First-principles data

1. gas-phase reaction TiCp(NH2)3 → TiCp(NH2)2 + NH2: a collision-limit estimate on ωB97M-V//PBE0-D3(BJ) (remark: not checked against measurements; unsure, as CCSD(T) disagrees) log10 of an upper bound on the high-pressure rate constant in s⁻¹ (200 °C) -13.2, log10 of an upper bound on the high-pressure rate constant in s⁻¹ (300 °C) -7.6, log10 of an upper bound on the high-pressure rate constant in s⁻¹ (400 °C) -3.7
2. gas-phase reaction Rh(EtCp)(C2H4)2 → Rh(EtCp)(C2H4) + C2H4: a collision-limit estimate on PBE0-D3(BJ) (remark: not checked against measurements) log10 of an upper bound on the high-pressure rate constant in s⁻¹ (200 °C) 0.1, log10 of an upper bound on the high-pressure rate constant in s⁻¹ (300 °C) 3.3, log10 of an upper bound on the high-pressure rate constant in s⁻¹ (400 °C) 5.6